DFT results

crystal  symmetry  functional  result  experiment
Gd2CHF  P3m1  r²SCAN  calculated minimum direct energy gap 1.31 eV  -
RbAl2PS6  I4cm  r²SCAN  calculated minimum direct energy gap 3.25 eV  -
layered perovskite NaLaTiO4  -  HSE  calculated minimum direct energy gap 4.37 eV  -
HfIBr  Pnma  HSE  calculated minimum direct energy gap 1.14 eV  -
NaCrTe2 (sodium chromium telluride)  P-3m1  HSE  calculated minimum direct energy gap 1.54 eV  -
K2CuAgC4 (potassium copper silver carbide)  P42/mnm  HSE  calculated minimum direct energy gap 3.29 eV  -
MgMnO2  C2/c  r²SCAN+U  calculated minimum direct energy gap 2.76 eV  -
Ga2Si4O11  P1  r²SCAN+rVV10  calculated minimum direct energy gap 4.47 eV  -
NaCoPt2O6 (sodium cobalt platinum oxide)  P63/mcm  r²SCAN  calculated minimum direct energy gap 2.14 eV  -
LiCl·6H2O  P-1  r²SCAN+D3  calculated minimum direct energy gap 5.76 eV  -
RbPaSe3 (rubidium protactinium selenide)  I4/mcm  HSE  calculated minimum direct energy gap 1.73 eV  -
PtBr2 (platinum bromide)  C2/m  HSE06+D3  calculated minimum direct energy gap 2.61 eV; crystallographic density Dx 7.40 g/cm^3; energy relative to competing phases 27 meV atom⁻¹  PtBr2 (phase not stated): density 6.65 g/cm³ (298 K)
BaPtF6 (barium platinum fluoride)  R-3  GGA-PBE  calculated minimum direct energy gap 2.56 eV  -
CoMo(OH)6  P1  r²SCAN+U+rVV10  calculated minimum direct energy gap 2.24 eV  -
ScAsO4  I41/a  HSE  calculated minimum direct energy gap 5.82 eV  -
LiBeBO3  Cc  HSE  calculated minimum direct energy gap 9.99 eV  -